First-principles data

Formula & Symmetry & System & Method & Remark & Result \\
\hline
IrGe$_2$ & Fm-3m & (110)-oriented surface, thickness t = 4.2 Å & DFT-HSE06 & - & DOS near E$_F$ (about ±0.2 eV) 0.351 states/eV per atom \\
Al$_2$Y$_6$C & - & film, in (111) orientation,, around 11 Å in thickness, indices relative to the ordered structure's axes & optPBE-vdW & - & DOS near E$_F$ (about ±0.2 eV) 0.733 states/eV per atom \\
V$_2$NiSe$_4$ & C2/m & (010)-oriented surface, thickness t = 8.3 Å & DFT-r2SCAN & - & DOS near E$_F$ (about ±0.2 eV) 0.756 states/eV per atom \\
Pd$_8$Ta & I4/mmm & (100)-oriented surface, thickness t = 4.1 Å & DFT-r2SCAN & - & DOS near E$_F$ (about ±0.2 eV) 1.157 states/eV per atom \\
Ga$_3$Ag$_3$Mg & R-3m & (10-11)-oriented surface, thickness t = 12.6 Å & r2SCAN+SOC & doubtful & DOS near E$_F$ (about ±0.2 eV) 0.265 states/eV per atom \\
RuFeRhGa & F-43m & - & DFT (LDA) & - & DOS near E$_F$ (about ±0.2 eV) 0.689 states/eV per atom; Fermi-surface average of v$_F$ 2.902 10⁵ m/s; spin polarisation of the electronic states near the Fermi level 49.10 %; largest on-site spin moment 2.889 μ_B \\
fluorite-type Sn$_2$Pt & - & (311)-oriented surface, thickness t = 7.8 Å & DFT-r2SCAN & - & DOS near E$_F$ (about ±0.2 eV) 0.375 states/eV per atom \\
Al$_2$B$_3$As$_3$Sb$_2$ & Imm2 & (010)-oriented surface, thickness t = 7.5 Å & rev-vdW-DF2 & doubtful: the cells may differ in a second way, such as a distortion that only some of them made, so their differences needn't come from the stated change & DOS near E$_F$ (about ±0.2 eV) 0.191 states/eV per atom \\
Fe$_4$TaHf$_5$ & P4/mmm & (101)-oriented surface, thickness t = 9.2 Å & DFT-HSE06 & - & DOS near E$_F$ (about ±0.2 eV) 0.392 states/eV per atom \\
CoFe$_2$Mn$_3$ & - & film, in (010) orientation,, ≈8-Å-thick layer with the outermost Mn substituted by Ni, indices in the ordered crystal's lattice basis & DFT-r2SCAN & - & DOS near E$_F$ (about ±0.2 eV) 0.685 states/eV per atom; spin polarisation of the electronic states near the Fermi level -42.30 %; largest on-site spin moment 3.921 μ_B \\
CuNi$_2$Co & I4/mmm & - & DFT (LDA) & - & DOS near E$_F$ (about ±0.2 eV) 1.098 states/eV per atom; Fermi-surface average of v$_F$ 2.593 10⁵ m/s; spin polarisation of the electronic states near the Fermi level -67.74 %; largest on-site spin moment 1.490 μ_B \\
Zn$_4$VTi & P4/mmm & (110)-oriented surface, thickness t = 5.8 Å & DFT-HSE06 & doubtful: the cells may be in different spin or electronic states, so their differences needn't come from the stated change & DOS near E$_F$ (about ±0.2 eV) 0.517 states/eV per atom \\
Sc6Sb3AsSe2 & C2/m & (010) surface, 5.9 Å film & DFT-HSE06 & - & DOS near E$_F$ (about ±0.2 eV) 0.414 states/eV per atom \\
CuPdHf & P4/mmm & - & DFT-HSE06 & - & DOS near E$_F$ (about ±0.2 eV) 0.316 states/eV per atom \\
AuPdSrAs$_2$ & - & film, in (100) orientation,, ≈9-Å-thick layer with the outermost Au substituted by Cd, indices in the ordered crystal's lattice basis & HISS+SOC & - & DOS near E$_F$ (about ±0.2 eV) 0.251 states/eV per atom \\
Ti$_3$Nb$_2$C$_5$ & C2/m & (100)-oriented surface, thickness t = 8.9 Å & DFT-r2SCAN & - & DOS near E$_F$ (about ±0.2 eV) 0.321 states/eV per atom \\
ZnLaAsN & P6$_3$mc & - & DFT-PBEsol & - & DOS near E$_F$ (about ±0.2 eV) 0.954 states/eV per atom; VRH shear modulus G 23.78 GPa; Hill-averaged Young's modulus 64.48 GPa; single-crystal elastic constant C11 127.7 GPa; single-crystal elastic constant C12 93.94 GPa; single-crystal elastic constant C13 54.22 GPa \\
Al$_3$Cu$_4$ & R3m & (11-20)-oriented surface, thickness t = 6.8 Å & DFT-HSE06 & - & DOS near E$_F$ (about ±0.2 eV) 0.227 states/eV per atom \\
VW$_2$Ta$_2$C$_5$ & I4/mmm & (110)-oriented surface, thickness t = 6.5 Å & HISS & - & DOS near E$_F$ (about ±0.2 eV) 0.361 states/eV per atom \\
UFe2Si2 & I4/mmm & (100) surface, 3.9 Å film & PBEsol+SOC & - & DOS near E$_F$ (about ±0.2 eV) 0.885 states/eV per atom; largest on-site spin moment 0.000 μ_B \\
Ni$_5$Mg & - & film, in (010) orientation,, with a thickness of about 11 Å & PBEsol+SOC & - & DOS near E$_F$ (about ±0.2 eV) 1.407 states/eV per atom; largest on-site spin moment 0.548 μ_B; maximum absolute site-resolved orbital moment m$_{orb}$ 0.082 μ_B \\
TiScGe$_4$ & - & film, in (010) orientation,, ≈9-Å-thick layer with the outermost Sc substituted by Y, indices in the ordered crystal's lattice basis & DFT-HSE06 & - & DOS near E$_F$ (about ±0.2 eV) 0.405 states/eV per atom; spin polarisation of the electronic states near the Fermi level -8.69 %; largest on-site spin moment 0.638 μ_B \\
Zr$_4$N$_3$ & I4/mmm & (100)-oriented surface, thickness t = 6.8 Å & DFT-HSE06 & - & DOS near E$_F$ (about ±0.2 eV) 0.364 states/eV per atom \\
rutile-type ruthenium dioxide & - & (110)-oriented surface, thickness t = 6.3 Å & DFT-HSE06 & - & DOS near E$_F$ (about ±0.2 eV) 0.496 states/eV per atom \\
Co$_2$Fe$_2$Ge & R-3m & (0001)-oriented surface, thickness t = 8.2 Å & DFT-PBEsol & - & DOS near E$_F$ (about ±0.2 eV) 0.484 states/eV per atom; spin polarisation of the electronic states near the Fermi level -19.08 %; largest on-site spin moment 2.891 μ_B \\
Mn2Ga2Se5 & P-3m1 & sheet, 2 layers & MS0 & not the ground state & DOS near E$_F$ (about ±0.2 eV) 0.063 states/eV per atom; largest on-site spin moment 4.459 μ_B \\
AuMgSb & - & film, in (110) orientation,, ≈11-Å-thick layer with the outermost Mg substituted by Zn, indices in the ordered crystal's lattice basis & DFT-HSE06 & - & DOS near E$_F$ (about ±0.2 eV) 0.152 states/eV per atom \\
Sn$_2$In$_2$AuSb & R-3m & (11-20)-oriented surface, thickness t = 5.4 Å & r2SCAN+SOC & doubtful & DOS near E$_F$ (about ±0.2 eV) 0.535 states/eV per atom \\
Al$_2$Ni$_2$Y & I4/mmm & (100)-oriented surface, thickness t = 4.0 Å & DFT-r2SCAN & - & DOS near E$_F$ (about ±0.2 eV) 0.630 states/eV per atom \\
Zr$_2$MgAs$_2$ & P4/mbm & (101)-oriented surface, thickness t = 12.8 Å & DFT-r2SCAN & - & DOS near E$_F$ (about ±0.2 eV) 0.487 states/eV per atom \\
Pt$_3$V & P6$_3$/mmc & (0001)-oriented surface, thickness t = 6.7 Å & DFT-PBEsol & - & DOS near E$_F$ (about ±0.2 eV) 0.758 states/eV per atom; largest on-site spin moment 0.614 μ_B \\
Ga$_2$Au$_2$Sb & P6$_3$/mmc & - & DFT (LDA) & - & DOS near E$_F$ (about ±0.2 eV) 0.332 states/eV per atom \\